First-principles data

NbSn₂Te₆ (No. 12); rVV10; mean distance from the Nb site to its 6 nearest neighbours 2.850 Å